DFT results

1. monoclinic Ce2CrCs2Se6 in C2/m, no. 12: r²SCAN+rVV10 occupied Cr 3d band center relative to the Fermi level -2.34 eV, 4p-projected electron count per Se site in the occupied bands 4.7, occupied Se 4p band center relative to the Fermi level -2.26 eV
2. tetragonal Ag2AuS4Si in I-42m, no. 121: DFT-r2SCAN occupied S 3p band center relative to the Fermi level -3.51 eV
3. orthorhombic Bi3PY4 in Cmmm, no. 65: r²SCAN+rVV10 occupied P 3p band center relative to the Fermi level -2.74 eV
4. monoclinic As6Ca3Hf2Ti in C2/m, no. 12: DFT-r2SCAN occupied As 4p band center relative to the Fermi level -2.59 eV
5. Y6Bi2TeSe3 in C2/m: r²SCAN+rVV10 occupied Te 5s band center relative to the Fermi level -12.69 eV, 5p-projected electron count per Te site in the occupied bands 4.6, occupied Te 5p band center relative to the Fermi level -4.30 eV, 4p-projected electron count per Se site in the occupied bands 4.6, occupied Se 4p band center relative to the Fermi level -5.24 eV
6. trigonal C2Nb3P2V in P3m1, no. 156: DFT-r2SCAN occupied P 3p band center relative to the Fermi level -4.29 eV
7. tetragonal As2Co2La in P4/nmm, no. 129: DFT-r2SCAN occupied As 4s band center relative to the Fermi level -11.62 eV, 4p-projected electron count per As site in the occupied bands 3.6, occupied As 4p band center relative to the Fermi level -4.04 eV
8. orthorhombic BiLa5Se4 in Immm, no. 71: r²SCAN+rVV10 occupied Bi 6p band center relative to the Fermi level -2.47 eV, 4p-projected electron count per Se site in the occupied bands 4.5, occupied Se 4p band center relative to the Fermi level -4.40 eV
9. Sc6As2P3Te in C2/m: DFT-r2SCAN occupied P 3p band center relative to the Fermi level -3.17 eV, 5s-projected electron count per Te site in the occupied bands 1.7, occupied Te 5s band center relative to the Fermi level -12.42 eV, 5p-projected electron count per Te site in the occupied bands 4.6, occupied Te 5p band center relative to the Fermi level -4.00 eV
10. hexagonal AsBiLa2 in P6_3/mmc, no. 194: r²SCAN+rVV10 occupied Bi 6p band center relative to the Fermi level -1.40 eV, 4s-projected electron count per As site in the occupied bands 1.5, occupied As 4s band center relative to the Fermi level -10.09 eV, 4p-projected electron count per As site in the occupied bands 3.9, occupied As 4p band center relative to the Fermi level -2.16 eV
11. monoclinic Br8CePu3 in C2/m, no. 12: r²SCAN+rVV10 occupied Pu 5f band center relative to the Fermi level -0.82 eV, 4p-projected electron count per Br site in the occupied bands 5.2, occupied Br 4p band center relative to the Fermi level -5.09 eV
12. monoclinic As3Se2TeY6 in C2/m, no. 12: r²SCAN+rVV10 occupied Te 5s band center relative to the Fermi level -12.79 eV, 5p-projected electron count per Te site in the occupied bands 4.5, occupied Te 5p band center relative to the Fermi level -4.37 eV, 4p-projected electron count per Se site in the occupied bands 4.7, occupied Se 4p band center relative to the Fermi level -4.79 eV
13. orthorhombic SiTa3Te6 in Pnma, no. 62: r²SCAN+rVV10 occupied Te 5p band center relative to the Fermi level -3.07 eV
14. tetragonal AsSb4Sn5 in I4/mmm, no. 139: r²SCAN+rVV10 occupied Sb 5p band center relative to the Fermi level -3.00 eV, 4s-projected electron count per As site in the occupied bands 1.7, occupied As 4s band center relative to the Fermi level -10.50 eV, 4p-projected electron count per As site in the occupied bands 3.6, occupied As 4p band center relative to the Fermi level -2.73 eV
15. orthorhombic LaSbSe in Imm2, no. 44: r²SCAN+rVV10 occupied Sb 5p band center relative to the Fermi level -2.65 eV, 4p-projected electron count per Se site in the occupied bands 4.6, occupied Se 4p band center relative to the Fermi level -2.76 eV
16. monoclinic Rb2SeTeTl in P2_1/m, no. 11: r²SCAN+rVV10 occupied Te 5s band center relative to the Fermi level -10.89 eV, 5p-projected electron count per Te site in the occupied bands 4.6, occupied Te 5p band center relative to the Fermi level -2.13 eV, 4p-projected electron count per Se site in the occupied bands 5.0, occupied Se 4p band center relative to the Fermi level -1.67 eV
17. monoclinic BiHfSe in C2/m, no. 12: r²SCAN+rVV10 occupied Se 4p band center relative to the Fermi level -3.81 eV
18. orthorhombic GePY2 in Cmcm, no. 63: DFT-r2SCAN occupied P 3p band center relative to the Fermi level -2.72 eV
19. tetragonal Cu4LaP3 in P4/mmm, no. 123: DFT-r2SCAN occupied P 3p band center relative to the Fermi level -3.87 eV
20. monoclinic BiLa6S2Se3 in C2/m, no. 12: r²SCAN+rVV10 occupied Bi 6p band center relative to the Fermi level -2.38 eV, 4p-projected electron count per Se site in the occupied bands 4.5, occupied Se 4p band center relative to the Fermi level -4.35 eV, 3p-projected electron count per S site in the occupied bands 4.5, occupied S 3p band center relative to the Fermi level -4.67 eV
21. MnUSe4 in P2/m: r²SCAN+rVV10 occupied Se 4p band center relative to the Fermi level -2.63 eV
22. monoclinic As2GeLa6Se3 in C2/m, no. 12: r²SCAN+rVV10 occupied Ge 4p band center relative to the Fermi level -1.31 eV, 4s-projected electron count per As site in the occupied bands 1.5, occupied As 4s band center relative to the Fermi level -10.49 eV, 4p-projected electron count per As site in the occupied bands 3.8, occupied As 4p band center relative to the Fermi level -2.50 eV, 4p-projected electron count per Se site in the occupied bands 4.5
23. GeSb4Se4 in P-3m1: r²SCAN+rVV10 occupied Sb 5p band center relative to the Fermi level -3.79 eV, 4p-projected electron count per Se site in the occupied bands 4.4, occupied Se 4p band center relative to the Fermi level -3.64 eV
24. monoclinic AsBi2La4Se in P2/m, no. 10: r²SCAN+rVV10 occupied Bi 6p band center relative to the Fermi level -2.09 eV, 4s-projected electron count per As site in the occupied bands 1.5, occupied As 4s band center relative to the Fermi level -10.47 eV, 4p-projected electron count per As site in the occupied bands 3.8, occupied As 4p band center relative to the Fermi level -2.58 eV, 4p-projected electron count per Se site in the occupied bands 4.6